In2Pb (Fm-3m), on the lattice of Mg2Pb
functional: PBEsol
⟨d_NN⟩: 2.956 Å
avg. NN distance at the In site (4 neighbors): 2.956 Å

GeSb2Se4, sheet, +0.8% biaxial strain in its plane
functional: rev-vdW-DF2
⟨d_NN⟩: 2.791 Å
distance between the outermost atomic planes: 10.45 Å
d_min(Se–first shell): 2.648 Å
longest Se bond length in the first coordination shell: 3.004 Å

NbSn2SSe5, 2D sheet, biaxial strain ε_∥ = +1%
functional: PBE
⟨d_NN⟩: 2.615 Å
distance between the outermost atomic planes: 3.353 Å
d_min(S–first shell): 2.609 Å
longest S bond length in the first coordination shell: 2.647 Å

γ-Ca2SiO4 (Pnma), +2% biaxial strain in the (100) plane, other dimensions held
functional: PBEsol
⟨d_NN⟩: 1.845 Å
d_min(Si–first shell): 1.647 Å
longest Si bond length in the first coordination shell: 1.672 Å

Ba3HfPb2O9 (Amm2, #38), fixed Ba3HfTi2O9 cell
functional: r2SCAN
⟨d_NN⟩: 2.194 Å
avg. NN distance at the Pb site (4 neighbors): 2.045 Å

hafnium titanate (HfTiO4) (C2/m, #12), applied [010]–[001] shear of +6.75%
functional: PBE
remark: doubtful: the cells may differ in a second way, such as a distortion that only some of them made, so their differences needn't come from the stated change
⟨d_NN⟩: 1.958 Å
d_min(Ti–first shell): 1.888 Å
longest Ti bond length in the first coordination shell: 2.177 Å

MoReSe4 (P-6m2, #187), fixed MoReS4 cell
functional: rVV10
⟨d_NN⟩: 2.536 Å
avg. NN distance at the Se site (3 neighbors): 2.536 Å

W2GeSi3 (Pm), +3% uniaxial strain along [001], other dimensions held
functional: r2SCAN
⟨d_NN⟩: 2.611 Å
d_min(Si–first shell): 2.572 Å
longest Si bond length in the first coordination shell: 2.788 Å